First-principles data

HSE06+D3 gives AgNCO (space group Cmcm) (at 8 GPa) a calculated lowest direct bandgap of 3.162 eV and a harmonic average of the effective mass of holes over crystal directions of 0.822 m₀. PET-MAD-S 1.6 (machine-learned potential) predicts that BaSb (space group P-62m) has an atomic volume of 43 Å^3/atom. HSE06 hybrid DFT gives Mg2VO3 (space group Immm) (+2% uniaxial strain along [010], other dimensions held) a calculated band-gap energy of 3.1 eV. r2SCAN meta-GGA gives TaMn4Au (space group F-43m) (remark: doubtful) a Hill-averaged shear modulus GH of 81.46 GPa, an E_Hill of 200.0 GPa, an elastic stiffness constant C11 of 207.2 GPa, an elastic stiffness constant C12 of 79.91 GPa, an elastic stiffness constant C44 of 96.09 GPa and a Poisson's ratio (Hill) of 0.228.